Computed values

- MnTh2N2 (I4/mmm), no spin: r²SCAN+rVV10 V/N 20.3 A^3/atom
- MnThAsN (P4/nmm): r²SCAN V/N 19.0 A^3/atom
- TlCs₃F₄ (I4/mmm): r²SCAN+rVV10 V/N 25.0 A^3/atom
- K2Te5 (Cmcm): r²SCAN+rVV10 V/N 36.7 A^3/atom
- PtPrSi (I4₁md): PBE V/N 21.9 A^3/atom
- ZnBe5N4 (P3m1): r²SCAN V/N 7.5 A^3/atom
- La₂Cm₄O₉ (P31m): r²SCAN V/N 15.5 A^3/atom
- Ba2AsCl (Fd-3m): r²SCAN+rVV10 V/N 36.1 A^3/atom